clean Ru(0001), surface Ru atom (bonded to 9 Ru, and to C and Cr of the adsorbate; level with the adsorbate-free surface's top heavy atom) beside reacted Cr(CO)6 (split into C4CrO4 (on Ru) and 2 × CO (on Ru)), coverage 0.99 per nm² by PBEsol ΔSCF on r2SCAN+rVV10 geometries (remark: its lab check passed, but had no case like this; other products may be lower) → Fermi-referenced Ru 3d5/2 XPS binding energy calibrated to a single measured peak 279.85 eV, Ru 3d5/2 CLS relative to the substrate component -0.14 eV
single gas-phase pair of neutral W and Hg atoms, lowest electronic state found, the interaction energy over the bare nuclei's repulsion by scalar-relativistic r2SCAN (remark: not checked against measurements) → screening function Φ(R = 0.45 Å) 0.0411, screening function Φ(R = 0.5 Å) 0.0319, screening function Φ(R = 0.6 Å) 0.0196, screening function Φ(R = 0.7 Å) 0.0127, screening function Φ(R = 0.8 Å) 0.00837, screening function Φ(R = 0.9 Å) 0.00563
adsorbed CH₃CHCH on silicon-terminated MoSi₂(101̄1) (hexagonal polymorph) by optB88-vdW//rev-vdW-DF2 (remark: the same calculation in rev-vdW-DF2 missed its lab check) → formation energy referenced to gas-phase CH₄ and H₂ 1.96 eV
BN in F-43m, W on B's site, charge +1, 2 unpaired electrons, no free-carrier scattering, 1e20 defects/cm³ by r2SCAN + T-matrix and Boltzmann transport (remark: this method missed its lab check on dopants that give free carriers; the defect's scattering is probably a little low; leaves out scattering by the defect's spin or reorientation) → reduction in lattice thermal conductivity at room temperature 66 %, 1/κ_defective − 1/κ_pristine at room temperature 2.4 m K/kW
reaction [Cu(H₂O)₆]²⁺ + NO₃⁻ ⇌ [Cu(NO₃)(H₂O)₅]⁺ + H₂O in aqueous solution, ligand, in any protonation state: nitrate by PBE0-D3(BJ)/SMD//B3LYP-D4 with no outer waters (remark: the same calculation in ωB97M-V/SMD missed its lab check; the method's mean absolute error on like measurements is 8.8 log units) → log₁₀ K_bind (25 °C) 2.2
one Mn atom on free-standing pristine monolayer 1T-PtSe2 by rev-vdW-DF2 on r2SCAN+rVV10 geometries (remark: not checked against measurements; may not be converged; assumes that the spin changes freely) → penetration barrier through the sheet from the most stable site 1.26 eV
the reaction Ti(C6H6)2* → Ti(C6H6)* + C6H6* on Si-terminated C54-TiSi2(111) precovered with 17.6 Si per nm², 1.82 nm² cell by harmonic transition-state theory on RPBE//rev-vdW-DF2 (remark: the surface itself rearranges; the layer rearranges into a lower form than its reference; an adsorbed state may be short-lived; the layer is metastable; DFT didn't follow the whole path) → log10 of the site-normalized backward rate constant in s⁻¹ at unit coverages, 300 °C -3.8
OH-terminated α-cristobalite SiO₂(101) bearing 4.9 single Si–OH groups per square nanometer, C atom (in a molecule with no bond to the surface; bonded to 2 H and 2 C; one of 2 alike) of intact adsorbed (benzene)(1,3-cyclohexadiene)ruthenium, coverage 0.61 per nm² by r2SCAN+rVV10 → d_min(C–H) 1.09 angstrom, maximum bond distance r_max(C–H) 1.10 angstrom, minimum bond distance r_min(C–C) 1.52 angstrom, longest C-C bond distance 1.53 angstrom, z − z(top heavy atom of the adsorbate-free surface) 4.2 angstrom
In-Ga-Zn oxide (amorphous, 2:3:1 metal atomic ratio), O atom (bonded to 1 In and 2 Ga; to 1 In, 2 Ga and 1 Zn without the defect; 2.48 Å from the defect) at an O vacancy (charge 0; the missing O was bonded to 2 In and 1 Ga; nearest metals In at 2.2 Å, In at 2.3 Å, Ga at 2.9 Å, In at 3.0 Å and Zn at 3.4 Å) by HSE06 on r2SCAN geometries (remark: such values missed their lab check; a learned potential made the glass; it may ionize in a larger cell) → electric quadrupole coupling constant C_Q of the O-17 nucleus 3.30 MHz
non-crystalline Al₂O₃ with 7.2 surface OH groups per square nanometer, dicarbonyl(methylcyclopentadienyl)(nitrosyl)molybdenum adsorbed on a full inhibitor layer of aniline (bound by aniline + OH* → C6H6N* + H2O; 4.5 per nm²), 1.11 nm² cell by r2SCAN+rVV10 (remark: not checked against measurements; one patch of a glass that a learned potential made; the slab has a lower form) → molecular adsorption energy (negative if bound) -0.59 eV
the gas-phase reaction Hf(NHtBu)4 → Hf(NHtBu)3 + NHtBu by a collision-limit estimate on ωB97M(2)//PBE0-D3(BJ) (remark: not checked against measurements) → log10(k∞,max/s⁻¹) at 200 °C -26.0, log10(k∞,max/s⁻¹) at 300 °C -17.8, log10(k∞,max/s⁻¹) at 400 °C -12.1
O-site N dopant in a-In₂O₃, at an O site originally bonded to In at 2.06 Å, In at 2.08 Å, In at 2.19 Å, In at 2.24 Å, Fermi level at the conduction band minimum, against ½N2 and ½O2 by HSE (remark: a learned potential made the glass; not checked against measurements, and a related check on crystals missed; one site in one model) → defect formation energy, q = +1 5.49 eV, defect formation energy, q = -1 4.45 eV
gas-phase reaction SiH2I2 + NH3 → SiHI2(NH2) + H2 by ωB97M-V//PBE0-D3(BJ) (remark: not checked against measurements; the barrier from the reactants' complex may be much higher) → enthalpy of activation, ΔH‡, at T = 298 K for a single step, with separated reactants as the zero of enthalpy 144.6 kJ mol⁻¹, one-step Gibbs free energy barrier at 298 K and 1 bar relative to the separated reactants 187 kJ mol⁻¹, one-step Gibbs free energy barrier at 500 K and 1 bar relative to the separated reactants 216 kJ mol⁻¹, one-step Gibbs free energy barrier at 700 K and 1 bar relative to the separated reactants 245 kJ mol⁻¹
gas-phase reaction [Cd(NH2)2]2 → 2 Cd(NH2)2 by a collision-limit estimate on CCSD(T)//PBE0-D3(BJ) (remark: not checked against measurements) → log10(k∞,max/s⁻¹) at 200 °C 5.1, log10(k∞,max/s⁻¹) at 300 °C 7.5, log10(k∞,max/s⁻¹) at 400 °C 9.2
pre-reaction complex of the gas-phase addition WO₂Cl₂ + BH₃ → WH(O)(BH₂O)Cl₂, singlet by ωB97M-V//ωB97X-D3(BJ) (remark: not checked against measurements) → relative enthalpy at 298 K (vs. separated reactants) -30.2 kJ mol⁻¹
N on O's site in amorphous Ga-Zn oxide (Ga:Zn = 1:2), at an O site originally bonded to Ga at 1.82 Å, Zn at 1.92 Å, Zn at 1.99 Å by r²SCAN (remark: a learned potential made the glass; not checked against measurements, and a related check on crystals missed; the RPA puts such levels lower in energy; one site in one model) → transition level ε(+/−) measured down from the CBM 1.12 eV
single gas-phase pair of neutral K and Sr atoms, lowest electronic state found by scalar-relativistic r2SCAN → excitation energy from the lowest to the next electron configuration found at 4 Å 0.54 eV
single gas-phase pair of neutral Zr and Pt atoms, lowest electronic state found by scalar-relativistic r2SCAN → excitation energy from the lowest to the next electron configuration found at 0.8 Å 0.88 eV, excitation energy from the lowest to the next electron configuration found at 0.9 Å 0.92 eV, excitation energy from the lowest to the next electron configuration found at 1 Å 0.81 eV, excitation energy from the lowest to the next electron configuration found at 1.1 Å 0.61 eV, excitation energy from the lowest to the next electron configuration found at 1.2 Å 0.32 eV, excitation energy from the lowest to the next electron configuration found at 1.3 Å 0.02 eV
a shorted capacitor of tetragonal (P4mm) PbTiO3 (001) between Ir-ended IrAl(001) electrodes, 16 cation planes thick, ending in TiO2 below and PbO above, CsCl-type IrAl strained to fit the film, abrupt single-domain model, polarized away from the top interface by r2SCAN+rVV10 (remark: not checked against measurements; the electrode is strained by up to 8.3%; carriers spilled into the film in r2SCAN+rVV10, so barriers and fields reflect a pinned band edge, not the interface) → out-of-plane polarization at the film center normalized to the bulk value 86 %
W in Im-3m, As on W's site at the coherent twin boundary on (112) by PBEsol on r2SCAN geometries (remark: not checked against measurements) → segregation energy at the site closest to the fault plane (negative = bound) -0.146 eV, E_seg at the most stable site near the fault, negative for binding -0.516 eV
In-Ga-Zn oxide (amorphous, 2:1:2 metal atomic ratio), Zn atom (neighbours O at 1.93, 1.98, 2.01 and 2.04 Å; nearest metal Zn at 3.02 Å; 3.02 Å from the defect) at interstitial H (charge +1; as a hydroxyl; nearest metals Ga at 2.4 Å, In at 2.4 Å, In at 2.7 Å, Zn at 2.8 Å and Zn at 3.0 Å) by r²SCAN (remark: such values missed their lab check; a learned potential made the glass) → ⁶⁷Zn quadrupole coupling constant (C_Q) 11.7 MHz, asymmetry parameter η of the electric field gradient tensor 0.56
a-SiBCN containing 8 at.% H (Si₂₈B₂₄N₅₄C₈H₁₀ cell), reaction Si-C + H2O → Si-OH + H-C of one molecule with one Si-C bond, at one 2.01 Å bond picked as typical, with the attacked Si bonded to 2 N and 2 C, and the leaving C to 4 Si at angles of 91°, 115° and 117° to the bond by rev-vdW-DF2 on r2SCAN+rVV10 geometries (remark: barely checked against measurements; the glass is a bond-switching model; this glass's gap and easiest reactions may be those of defects; probably about 0.2 eV too low, to judge by coupled cluster on molecules) → TS energy (relative to the isolated molecule and bare glass) 3.94 eV, activation energy Ea from the lowest-energy pre-reaction state at the bond 0.10 eV
4H-carborundum in P6₃mc, #186, point defect B_C, 4H polytype, charge 0, spin 1/2, on the quasi-cubic site of C, about C1 symmetry, nucleus: Si with 3 C at 1.89 to 1.90 Å and 1 B at 1.92 Å, 1.92 Å from the atom with the most spin, mean of 2 alike by HSE (remark: the isotropic part lacks core polarization) → weakest principal silicon-29 hyperfine coupling 20.2 MHz, intermediate-magnitude principal value of the ²⁹Si hyperfine tensor 20.7 MHz, silicon-29 hyperfine interaction along the principal axis of strongest coupling 21.5 MHz
an O vacancy with added N near the interface of amorphous SiO2 on amorphous InGaZnO4, 1.3 Å into the amorphous InGaZnO4 from interface 1 by r²SCAN (remark: one site in one model; shallow levels aren't counted; the passivant doesn't stay bonded at the defect; includes a wider rearrangement of the stack) → equilibrium charge state for EF = E_VBM of a-InGaZnO₄ 4 e, equilibrium charge state at EF = EC in a-InGaZnO₄ -1 e
polar orthorhombic (Pca21) HfO2 with Sc on 3.12% of the cation sites and Nb on 3.12% of the cation sites, stress-free, one quasi-random Hf30ScNbO64 cell by DFT-LDA (remark: not checked against measurements) → lattice constant a 5.178 angstrom, unit-cell edge b 4.971 angstrom, c-axis lattice parameter 4.993 angstrom
gas-phase dissociation AlH(NHMe) → Al(NHMe) + H by ωB97M-V//ωB97X-D3(BJ) (remark: not checked against measurements) → bond dissociation energy D_0 1.64 eV
the gas-phase dissociation Ru(OH) → Ru + OH by ωB97M-V//ωB97X-D3(BJ) (remark: not checked against measurements; an atom's spin-orbit lowering may be too small) → bond dissociation energy D_0 3.45 eV
gas-phase dissociation IrCp(CO)(N2) → IrCp(CO) + N2 by PBE0-D3(BJ)//ωB97X-D3(BJ) (remark: not checked against measurements; a ground state's spin is unsure) → bond dissociation energy D_0 1.50 eV
an O vacancy in amorphous InGaZnO4 of low density (4.75 g/cm³), 168-atom sample no. 8 by r²SCAN (remark: a learned potential made the glass; not checked against measurements; corrected for the glass's own relaxation; a lower path may be missing) → minimax barrier for long-range diffusion starting at the lowest-energy site, charge state +2 1.61 eV
amorphous In-Ga oxide (In:Ga = 1:2), In atom (with a share of the trapped electrons; neighbours O at 2.02, 2.08 and 2.51 Å; nearest metal In at 2.72 Å; 2.62 Å from the defect) at an O vacancy holding one H (charge -1; as H on metal; the missing O was bonded to 2 In and 2 Ga; nearest metals Ga at 1.9 Å, Ga at 2.4 Å, In at 2.5 Å, In at 2.6 Å and In at 2.7 Å) by HSE06 on r2SCAN geometries (remark: such values missed their lab check, which had only other elements; a learned potential made the glass; metals trap two of the electrons, and in HSE06 such forms are almost never as stable as charge +1) → ¹¹⁵In NQCC (C_Q) 517 MHz, asymmetry parameter η of the electric field gradient tensor 0.55
reaction Rh(Me-amd)(CO)2(g) + 3 SiH2Cl2(g) → RhSi(s) + 2 SiHCl3(g) + CH3NCCH2(g) + HCN(g) + 2 CO(g) + 7/2 H2(g), Me-amd: N,N'-dimethylacetamidinate by optB88-vdW//rev-vdW-DF2 (remark: this method missed its lab check, putting depositions too far uphill) → ΔE_rxn (electronic) 2.85 eV, reaction free energy ΔG(T = 200 °C, pi = 1 bar for each gas) -1.17 eV, reaction free energy ΔG(T = 300 °C, pi = 1 bar for each gas) -1.88 eV, reaction free energy ΔG(T = 400 °C, pi = 1 bar for each gas) -2.58 eV
Mo(110)/Ta₃SiN₂/Mo(110) heterostructure with bcc Mo and a melt-and-quench Ta₃SiN₂ layer of about 10 Å, the lowest in energy of 3 small samples, listed from the bottom up, close-packed rows parallel by r²SCAN (remark: a learned potential made the glass) → net Bader charge per unit area of the lower Mo 0.7 e/nm², net sheet charge density of the Ta₃SiN₂ (Bader partitioning) -2.7 e/nm², Q_Bader/A of the upper Mo 1.9 e/nm²